First-principles data

Mg2CoB6 (Pbam) by r2SCAN meta-GGA → ΔE_f -0.24 eV atom⁻¹